Calculated properties

| Formula | Symmetry | Method | B0 [GPa] |
|---|---|---|---|
| FeIr3 | Pm-3m | DFT-PBEsol | 362 |